r2SCAN+U predicts that rhombohedral Li4Mn3FeO8 (space group R-3m) has a mn* parallel to the (001) plane of 3.2 m0 and an electron effective mass along the c axis of 3.9 m0.